According to transition-state theory on rev-vdW-DF2//r²SCAN+rVV10 (no better than guessing on published processes), the initial uptake of tetrakis(dimethylamido)hafnium after the inhibitor N,N-dimethylaniline (100 Pa; a layer with a one-molecule gap in each cell wherever it stays) on clean W(110) vs. a-Si3N4 bearing 4.3 NH2/nm² and 4.3 NH/nm² (precursor at 10 Pa) (remark: this method missed its lab check on sticking probabilities; first steps on ideal surfaces, not a film's selectivity; one patch of a glass that a learned potential made; the slab has a lower form; this approach missed its lab check on selectivity; uptake on W(110) is rough) has a log10 of the W(110)/Si3N4 uptake rate ratio at 150 °C of -1.9, a log10 of the W(110)/Si3N4 uptake rate ratio at 250 °C of -1.6 and a log10 of the W(110)/Si3N4 uptake rate ratio at 350 °C of -1.3.